{"compound": "CdHg2ZnTe4", "space_group": "I-4", "system": "+1.6% biaxial strain in the (001) plane", "method": "HSE06", "lattice parameter along the a axis [Å]": 6.556, "lattice parameter c [Å]": 12.66, "density [g/cm^3]": 6.647, "⟨dNN⟩ [Å]": 2.747, "shortest bond length from Cd to its first coordination sphere [Å]": 2.845, "longest Cd bond length in the first coordination shell [Å]": 2.845}